According to r2SCAN, the Mg-In-Sn compound Mg4In4Sn5 (I4/m) has an unscreened plasma frequency of 6.20 eV, a root mean square (RMS) electron velocity on the Fermi surface of 9.12 ×10⁵ m/s, a figure of merit ρ0λ of 12.4 ×10⁻¹⁶ Ω m², a smallest intraband plasma frequency of 6.02 eV, a maximum plasma frequency of 6.55 eV and a figure of merit ρλ along the optimal transport axis of 11.4 ×10⁻¹⁶ Ω m². According to r2SCAN, the rubidium titanium oxide Rb2Ti6O13 (C2/m) has a mh* along b of 2.5 m0 and an effective mass of holes at 8° to the bc-plane normal of 23 m0. At the r2SCAN level, the barium calcium chromium oxide BaCaCr2O8 (P-3m1) shows a compression modulus of 55 GPa. According to r2SCAN, LaRhP (P213) has an average Bader volume of La of 22.0 Å³, an average Bader volume of Rh of 21.6 Å³ and an average Bader volume of P of 19.0 Å³. At the r2SCAN level, GeN2SnTi4 (P-6m2) shows a DOS(EF) of 0.62 per eV per atom. According to r2SCAN+rVV10, RbKGeSe2S (C2/m) has an energy separation between the two highest valence bands of 0.02 eV. At the r2SCAN + SOC level, CsF4O10P3Ti2 (P2/c) shows an energy separation of the spin-split valence bands of 0.00 meV, a coefficient α of the SOC-induced valence-band spin splitting of 0.00 eV Å, an energy separation of the spin-split conduction bands of 0.00 meV and a CB spin-splitting coefficient α of 0.00 eV Å. According to r2SCAN+U, FeO24P6Ti3 (R3) has a μ0M of 0.20 T. According to r2SCAN, HgIn4SnS8 (R3m) has a Hg 5d partial density of states at the Fermi level per eV per Hg atom of 0.010, an In 5s partial density of states at the Fermi level per eV per In atom of 0.058, an In 5p partial density of states at the Fermi level per eV per In atom of 0.027, a Sn 5s partial density of states at the Fermi level per eV per Sn atom of 0.91, a Sn 5p partial density of states at the Fermi level per eV per Sn atom of 0.031 and a S 3p partial density of states at the Fermi level per eV per S atom of 0.23. According to r2SCAN+rVV10, Cl3Cs2FPb (Immm) has a calculated bandgap of 3.20 eV. According to r2SCAN, the hafnium titanium carbide Hf3TiC4 (Pm-3m) has an average Bader volume of Hf of 10.8 Å³, an average Bader volume of Ti of 8.6 Å³ and an average Bader volume of C of 13.7 Å³. At the r2SCAN level, the barium hafnium niobium nitride Ba2HfNbN4 (P4mm) shows a CIE 1976 lightness of 45, a colour parameter a* of -2, a b* (CIELAB color) of -12 and a CIELAB chroma C* of 12.